V_Zr^{0} (site 3 of 8) in Zr8C3N5 in #8 (48-atom cell, from the pure elements) was studied in r²SCAN+rVV10, where its defect formation energy equals 5.54 eV. Within PBEsol, O_i^{0} in GaIrSr2O6 in #12 (30-atom cell) (remark: doubtful) is found to have a spin polarisation near the Fermi level of -10.59 %. CeZn2Al2 in I4/mmm was studied in TASK, where its net moment equals 0.16 μB per atom. Vac_V^{0} in VAg3Se4 in #215 (32-atom cell, from the pure elements) was studied in HSE06 (remark: doubtful: it includes the strain energy of another functional's geometry), where its defect formation energy equals 7.71 eV.